{"compound": "reconstructed clean β-Si3N4(0001) surface after adsorption of 1.3 HF molecules per nm²", "system": "1.50 nm² surface cell", "method": "r2SCAN+rVV10", "remark": "from a provisional projection", "baseline mean ICOHP per surviving N–Si back bond, prior to modification, surface N that goes on to bond 1 added H [eV]": -10.50, "bond-averaged ICOHP for intact back bonds from surface N with 1 added H to neighboring Si, after modification [eV]": -8.39}
{"compound": "initially bare Si(111)-(2×2) adatom–rest-atom surface after adsorption of 7.8 HBr per nm²", "system": "1.53 nm² surface cell", "method": "r2SCAN+rVV10", "remark": "a rebuilt layer, which a real surface needn't reach; from a provisional projection", "mean ICOHP of the intact Si–Si back bonds before modification, for surface Si bonded to 1 H of the added atoms [eV]": -5.19, "post-modification mean ICOHP of surviving Si-Si back bonds at surface Si bonded to 1 added H [eV]": -5.56}